- C1 F1 N2 Sc1 (space group Pmmm): DFT-HSE06 heat of formation -1.7 eV/atom
- Ge1 Nb1 Pt1 (space group Pnma): DFT-r2SCAN heat of formation -0.6 eV/atom